monoclinic HfO2 (P21/c), F on O's site next to La on Hf's site, charge +1, spin 1/2, on the O site with 3 Hf at a mean 2.08 Å, about C1 symmetry, nucleus: Hf with 7 O at 2.02 to 2.28 Å, 3.92 Å from the atom with the most spin
functional: DD-PBE0 on HSE06 geometries
remark: the isotropic part lacks core polarization
isotropic component of the ¹⁷⁷Hf hyperfine tensor: 3.97 MHz
¹⁷⁷Hf anisotropic hyperfine parameter b (A∥ = a + 2b): 3.33 MHz